First-principles data

Task: estimate the r2SCAN + T-matrix and Boltzmann transport result for Al at an interstitial site in 3C-silicon carbide (F-43m, cubic) (charge +3, no free-carrier scattering, 1e20 defects/cm³, 300 K, relaxation-time approximation) (remark: this method missed its lab check on dopants that give free carriers; the defect's scattering is probably a little low; may not be converged in the phonon mesh).
Answer: phonon frequency (below which 50% of the heat is carried) 3.1 THz and phonon mean free path (below which 50% of the heat is carried) 1100 nm